compound	space group	case	theory	remark	calculated VBM–CBM gap [eV]	measured
Sr2ZrAlO6	Fm-3m	on the lattice of Sr2TiAlO6	HSE	-	0.00	-
NaGeO6I	P312	-1% biaxial strain in the (0001) plane	GGA-PBEsol	-	2.72	-
BiAlO3	P4mm	-	HSE	-	2.97	-
Ta4SiC	P2/m	-	HISS	-	0.00	-
Na4HCl2Br	P2/m	-	HSE	-	4.97	-
Sc2GaAlN4	P3m1	-	HSE	-	3.97	-
InAl2P3	I-4m2	+2% uniaxial strain along [001]	DSH	-	2.28	-
GaAl4As4Sb	Imm2	on the lattice of InAl4As4Sb	GW (G0W0@r²SCAN)	-	1.93	-
BaRh3Al2	P6/mmm	-	HSE	-	0.00	-
CuAlGaS3Br	Cm	+4.5% shear strain between [001] and [010]	r²SCAN	-	1.49	-
GaAl3PAs3	Amm2	-1.5% biaxial strain in the (001) plane	M05-2X	-	3.85	-
KGaTe2	I4/mcm	-	BEEF-vdW	-	0.72	-
NdInOSe2	P4/nmm	at 4.5 GPa	HSE	doubtful	1.51	-
CuMoO4-III	P-1	-1.5% biaxial strain in the (010) plane	HSE	not the ground state	2.74	-
TiSnO4	I4_1md	-	GGA-PBEsol	-	1.70	-
4H-Ag	P63/mmc	-1% biaxial strain in the (0001) plane	HSE	-	0.00	unstrained Ag (phase not stated): band gap 0 eV (a metal, no gap)
HfMo3S6Te2	P3m1	-	HSE06+D3(BJ)	-	0.00	-
Pb5Sn2S5Se2	R3m	-	r²SCAN	-	0.29	-
Ba2GaNbO6	Fm-3m	-	HSE	-	4.82	-
ScAl3N4	Pm	+3% biaxial strain in the (100) plane, other dimensions held	HSE	-	4.40	-
CaHfSe3	P-1	-	r²SCAN	-	0.68	-
KLiBe2P2	P-3m1	-	HSE12s	-	2.09	-
Pb2HgSeTe2	P1	-	HSE	-	1.03	-
Na2MgHgF6	R3	-0.5% uniaxial strain along [1-100]	HSEsol	-	4.92	-
ordered Mg0.5Hg0.5Te	P3m1	-	HSE	-	0.92	-
Rb2K2BeAs2	R-3m	-	HSE	-	1.35	-
Zn3SiAl	P6_3mc	-	HSE	-	0.00	-
GaAl2P3	P3m1	at 2 GPa	GLLB-SC	-	2.61	-
H4MgCdO4	P1	-	mTASK	-	5.07	-
Ti3AuRh2	P4/mmm	-	HSE	-	0.00	-
ZrTi2PtO	I4/mcm	-	HISS	-	0.00	-
Ba2PtSe	R-3m	-	GW (G0W0@r²SCAN)	-	2.41	-